r2SCAN+rVV10 with HSE06 band edges predicts that AlOCl on GeS (remark: this method failed a lab check: barrier for holes) has a valence-band offset (bottom layer minus the top layer) of 3.41 eV.
r2SCAN+rVV10 with HSE06 band edges predicts that Mo0.25W0.75Se2 on ZrSSe (remark: this method failed a lab check: barrier for holes) has a valence-band offset (bottom layer minus the top layer) of -0.923 eV.
r2SCAN+rVV10 with HSE06 band edges gives a bilayer with GaTe on top of ZrS3 (remark: this method failed a lab check: barrier for holes) a valence-band offset (bottom layer minus the top layer) of -0.910 eV.
r2SCAN+rVV10 with HSE06 band edges gives a bilayer with Mg(OH)2 on top of GaS (remark: this method failed a lab check: barrier for holes) a valence-band offset (bottom layer minus the top layer) of -1.17 eV.
r2SCAN+rVV10 with HSE06 band edges predicts that a bilayer with SnSb2Te4 on top of HfNBr (remark: this method failed a lab check: barrier for holes) has a valence-band offset (bottom layer minus the top layer) of -2.05 eV.
r2SCAN+rVV10 with HSE06 band edges predicts that TiNBr on PbFI (remark: this method failed a lab check: barrier for holes) has a valence-band offset (bottom layer minus the top layer) of -0.0202 eV.
r2SCAN+rVV10 with HSE06 band edges gives a bilayer with ZrNBr on top of SnS (remark: this method failed a lab check: barrier for holes) a valence-band offset (bottom layer minus the top layer) of 1.94 eV.
r2SCAN+rVV10 with HSE06 band edges predicts that a bilayer with MoTeS on top of Mo0.25W0.75Te2 (remark: unreliable, as it has next to no gap; this method failed a lab check: barrier for holes) has a valence-band offset (bottom layer minus the top layer) of 1.25 eV.
r2SCAN+rVV10 with HSE06 band edges gives Mo0.25W0.75Te2 on PtS2 (remark: this method failed a lab check: barrier for holes) a valence-band offset (bottom layer minus the top layer) of -1.95 eV.
r2SCAN+rVV10 with HSE06 band edges gives a bilayer with PtSSe on top of WTe2 (remark: this method failed a lab check: barrier for holes) a valence-band offset (bottom layer minus the top layer) of 1.21 eV.
r2SCAN+rVV10 with HSE06 band edges predicts that a bilayer with SrFI on top of PtSTe (remark: this method failed a lab check: barrier for holes) has a valence-band offset (bottom layer minus the top layer) of 2.29 eV.
r2SCAN+rVV10 with HSE06 band edges gives HfNI on BiClTe (remark: this method failed a lab check: barrier for holes) a valence-band offset (bottom layer minus the top layer) of -0.720 eV.
r2SCAN+rVV10 with HSE06 band edges predicts that Bi2Te3 on PbBi2Te4 (remark: this method failed a lab check: barrier for holes) has a valence-band offset (bottom layer minus the top layer) of 0.0417 eV.
r2SCAN+rVV10 with HSE06 band edges predicts that a bilayer with ZrSe2 on top of WTeS (remark: this method failed a lab check: barrier for holes) has a valence-band offset (bottom layer minus the top layer) of -0.0599 eV.
r2SCAN+rVV10 with HSE06 band edges gives a bilayer with GaTe on top of Mo0.75W0.25Te2 (remark: this method failed a lab check: barrier for holes) a valence-band offset (bottom layer minus the top layer) of 0.654 eV.
r2SCAN+rVV10 with HSE06 band edges gives ZrSSe on PtTe2 (remark: unreliable, as it has next to no gap; this method failed a lab check: barrier for holes) a valence-band offset (bottom layer minus the top layer) of 1.40 eV.
r2SCAN+rVV10 with HSE06 band edges predicts that a bilayer with LaOI on top of MoS2 (remark: this method failed a lab check: barrier for holes) has a valence-band offset (bottom layer minus the top layer) of 0.754 eV.
r2SCAN+rVV10 with HSE06 band edges gives a bilayer with WSe2 on top of GeI2 (remark: this method failed a lab check: barrier for holes) a valence-band offset (bottom layer minus the top layer) of -1.02 eV.
r2SCAN+rVV10 with HSE06 band edges gives a bilayer with MoTeS on top of ZrSeS (remark: this method failed a lab check: barrier for holes) a valence-band offset (bottom layer minus the top layer) of -0.000904 eV.
r2SCAN+rVV10 with HSE06 band edges gives ZrSeS on MoTeSe (remark: this method failed a lab check: barrier for holes) a valence-band offset (bottom layer minus the top layer) of 0.441 eV.
r2SCAN+rVV10 with HSE06 band edges gives a bilayer with ZrNBr on top of GaS (remark: this method failed a lab check: barrier for holes) a valence-band offset (bottom layer minus the top layer) of 0.191 eV.
r2SCAN+rVV10 with HSE06 band edges predicts that a bilayer with GaGeTe on top of GaS (remark: this method failed a lab check: barrier for holes) has a valence-band offset (bottom layer minus the top layer) of -1.52 eV.
r2SCAN+rVV10 with HSE06 band edges gives a bilayer with GaSe on top of MoTeS (remark: this method failed a lab check: barrier for holes) a valence-band offset (bottom layer minus the top layer) of 0.136 eV.
r2SCAN+rVV10 with HSE06 band edges predicts that a bilayer with LaOCl on top of MoSTe (remark: this method failed a lab check: barrier for holes) has a valence-band offset (bottom layer minus the top layer) of 3.33 eV.